DFT results

Crystal  Case  Method  Remark  Result
W_3 adsorbed on Si(100)-(2×1) with every dimer terminated as NH2–Si–Si–H and all NH2 ends on the same side of the row  lowest-energy configuration found, surface reaction allowed  rev-vdW-DF2  the same calculation in r2SCAN+rVV10 missed its lab check; an atom lies within the surface; includes the cost of raising sunken adatoms to the surface; it reacts with the surface, and a lower structure may well be missing  Eb/n relative to isolated adatoms (positive = attractive) 1.36 eV
a 2-atom Bi cluster on Ru(0001)  lowest form found, unreacted with the surface  RPBE  the same calculation in r2SCAN+rVV10 missed its lab check  Eb/n relative to isolated adatoms (positive = attractive) 0.04 eV; reaction energy for cluster(N) → cluster(N−1) + isolated adatom, all adsorbed 0.08 eV; per-atom atomisation energy of the adsorbed cluster into gas-phase atoms, leaving the clean slab 3.64 eV
a 6-atom Mn cluster on bare TiN(111), ending in Ti  lowest form found, unreacted with the surface  r2SCAN+rVV10  this method missed its lab check; a larger cell may hold a lower, longer shape; the slab's magnetism may be an artefact  Eb/n relative to isolated adatoms (positive = attractive) 0.38 eV; reaction energy for cluster(N) → cluster(N−1) + isolated adatom, all adsorbed 0.93 eV; per-atom atomisation energy of the adsorbed cluster into gas-phase atoms, leaving the clean slab 3.43 eV; splitting energy into 4-atom + 2-atom adsorbed clusters 1.09 eV; splitting energy into 3-atom + 3-atom adsorbed clusters 0.56 eV
6 Cu atoms clustered on an α-cristobalite SiO2(101) surface having 4.9 single surface hydroxyls (one OH per Si) per nm²  lowest-energy isomer identified, without surface reaction  rev-vdW-DF2  the same calculation in r2SCAN+rVV10 missed its lab check; a cluster changed between flat and heaped in this method; the flat form isn't level  Eb/n relative to isolated adatoms (positive = attractive) 1.63 eV; energy per atom above the bulk-metal reference 1.50 eV; per-atom atomisation energy of the adsorbed cluster into gas-phase atoms, leaving the clean slab 2.10 eV; splitting energy into 4-atom + 2-atom adsorbed clusters 1.85 eV; splitting energy into 3-atom + 3-atom adsorbed clusters 2.86 eV
Cu5 cluster adsorbed on monolayer MoS2  lowest-energy isomer identified, without surface reaction  rev-vdW-DF2  the same calculation in r2SCAN+rVV10 missed its lab check  Eb/n relative to isolated adatoms (positive = attractive) 0.80 eV; reaction energy for cluster(N) → cluster(N−1) + isolated adatom, all adsorbed 1.17 eV; energy per atom above the bulk-metal reference 1.40 eV; per-atom atomisation energy of the adsorbed cluster into gas-phase atoms, leaving the clean slab 2.20 eV; splitting energy into 3-atom + 2-atom adsorbed clusters 1.59 eV
Ir_4 cluster on the clean α-Al2O3(0001) surface  lowest-energy isomer identified, without surface reaction  rev-vdW-DF2  the same calculation in r2SCAN+rVV10 missed its lab check; the flat form isn't level  Eb/n relative to isolated adatoms (positive = attractive) 2.50 eV; reaction energy for cluster(N) → cluster(N−1) + isolated adatom, all adsorbed 3.64 eV; energy per atom above the bulk-metal reference 2.86 eV; per-atom atomisation energy of the adsorbed cluster into gas-phase atoms, leaving the clean slab 4.84 eV; splitting energy into 2-atom + 2-atom adsorbed clusters 3.48 eV
a 5-atom Rh cluster on Cu(111)  lowest form found, unreacted with the surface  RPBE  the same calculation in r2SCAN+rVV10 missed its lab check; the program warned about an electronic state  Eb/n relative to isolated adatoms (positive = attractive) 0.88 eV; reaction energy for cluster(N) → cluster(N−1) + isolated adatom, all adsorbed 1.00 eV; energy per atom above the bulk-metal reference 1.13 eV; per-atom atomisation energy of the adsorbed cluster into gas-phase atoms, leaving the clean slab 3.85 eV; splitting energy into 3-atom + 2-atom adsorbed clusters 1.38 eV
Rh_6 cluster on the clean α-MoO3(010) surface  lowest-energy isomer identified, without surface reaction  PBEsol  the same calculation in r2SCAN+rVV10 missed its lab check  Eb/n relative to isolated adatoms (positive = attractive) 0.53 eV; energy per atom above the bulk-metal reference 1.92 eV; per-atom atomisation energy of the adsorbed cluster into gas-phase atoms, leaving the clean slab 4.76 eV; splitting energy into 4-atom + 2-atom adsorbed clusters 0.42 eV; splitting energy into 3-atom + 3-atom adsorbed clusters 0.74 eV
Zn5 cluster adsorbed on monolayer WSe2  lowest-energy isomer identified, without surface reaction  r2SCAN+rVV10  this method missed its lab check; a larger cell may hold a lower, longer shape  Eb/n relative to isolated adatoms (positive = attractive) 0.33 eV; reaction energy for cluster(N) → cluster(N−1) + isolated adatom, all adsorbed 0.38 eV; energy per atom above the bulk-metal reference 1.18 eV; per-atom atomisation energy of the adsorbed cluster into gas-phase atoms, leaving the clean slab 0.51 eV; splitting energy into 3-atom + 2-atom adsorbed clusters 0.69 eV
Mo_4 on θ-TaN(0001) terminated by 1 ML NH at the next N sites  lowest-energy isomer identified, without surface reaction  r2SCAN+rVV10  this method missed its lab check; rests on an intact structure that is metastable against reacting with the surface; the program warned about an electronic state; the slab's magnetism may be an artefact; an idealized termination  Eb/n relative to isolated adatoms (positive = attractive) 0.66 eV; reaction energy for cluster(N) → cluster(N−1) + isolated adatom, all adsorbed 1.04 eV; energy per atom above the bulk-metal reference 2.57 eV; per-atom atomisation energy of the adsorbed cluster into gas-phase atoms, leaving the clean slab 3.42 eV; splitting energy into 2-atom + 2-atom adsorbed clusters 2.26 eV
Ru_4 cluster adsorbed on Ir(111)  lowest-energy isomer identified, without surface reaction  PBEsol  the same calculation in r2SCAN+rVV10 missed its lab check  Eb/n relative to isolated adatoms (positive = attractive) 0.76 eV; reaction energy for cluster(N) → cluster(N−1) + isolated adatom, all adsorbed 1.11 eV; energy per atom above the bulk-metal reference 1.34 eV; per-atom atomisation energy of the adsorbed cluster into gas-phase atoms, leaving the clean slab 6.43 eV; splitting energy into 2-atom + 2-atom adsorbed clusters 1.42 eV
Co_3 cluster on the clean m-HfO2(-111) surface  lowest-energy isomer identified, without surface reaction  rev-vdW-DF2  the same calculation in r2SCAN+rVV10 missed its lab check; rests on an intact structure that is metastable against reacting with the surface  Eb/n relative to isolated adatoms (positive = attractive) 1.32 eV; reaction energy for cluster(N) → cluster(N−1) + isolated adatom, all adsorbed 2.09 eV